With rVV10+SOC, we obtain for Co2CrS4 [P-42m, no. 111] a density of states within about 0.2 eV of the Fermi level of 0.786 states/eV per atom, a largest spin moment on one atom of 0.740 μB and a largest orbital moment on one atom, in size of 0.023 μB.
With r2SCAN+D3(BJ), we obtain for ordered Ba0.5Sr0.5 [Cmmm, no. 65] a volume of 58.5 Å³/atom.
With PBEsol, we obtain for Mg2AgInSe4 [I-42m, no. 121] (at 1 GPa) (remark: without LO-TO splitting) a highest zone-center phonon frequency of 286 cm-1.
With HISS, we obtain for YSc3In2N6 [P3m1, no. 156] (+4.5% equibiaxial strain in (10-10)) a lowest optical phonon at the zone centre (negative if imaginary) of 52.13 cm⁻¹.
With LDA, we obtain for Cs2CaS2 [Ibam, no. 72] a hole mass (harmonic mean over directions) of 0.991 m_e.
With PET-MAD-S 1.6 (machine-learned potential), we obtain for Ti3MoIn2 [P4/mmm, no. 123] a bulk modulus of 104 GPa.
With PBEsol, we obtain for ordered KBa0.5Sr0.5I3 [R3, no. 146] (-0.5% equibiaxial strain in (0001)) a volume of 48.4 Å³/atom.
With r2SCAN, we obtain for ZnGa2STe2Se [P1] a density of 5.061 g/cm³, a mean distance to the nearest neighbour of 2.426 Å, a lattice constant a of 5.763 Å, a lattice constant b of 5.832 Å, a lattice constant c of 6.863 Å and a mean distance from Se to its 3 nearest neighbours of 2.468 Å.